compound  space group  system  method  result
orthorhombic TiAlO₃  Pnma  -  SCAN  largest atomic spin magnetic moment 0.922 Bohr magnetons
monoclinic Sc₂IrNi₂Pt  C2/m  -  HSE06  computed energy band gap 0.0 eV
tetragonal Ba₇Bi₃O₂  I4/mmm  neutral bismuth monovacancy (9-fold site), relative to the pure elements, supercell of 24 atoms  MACE-MPA-0 (machine-learned potential)  formation enthalpy 3.4 eV
orthorhombic Sr₂Pd₄InAs₃  C222  substitutional platinum impurity at the palladium site (site 1 of 3), substitution level 1/12  r²SCAN  a-axis lattice constant 6.207 Å; b lattice parameter 6.207 Å; unit-cell parameter c 10.69 Å; average distance from the dopant site to its 4 nearest neighbors 2.546 Å; volume change per atom 0.040 %